DFT results

According to DFT-HSE06, the C<sub>O</sub> defect in wurtzite zinc oxide (charge 0, spin 1, about C1 symmetry, nucleus: Zn with 3 O at 1.96 to 2.01 Å and 1 C at 2.01 Å, 2.01 Å from the atom with the most spin) (remark: the isotropic part lacks core polarization) has an isotropic ⁶⁷Zn hyperfine coupling a of 22.9 MHz and an axial ⁶⁷Zn hyperfine coupling b (A∥ = a + 2b) of 4.91 MHz.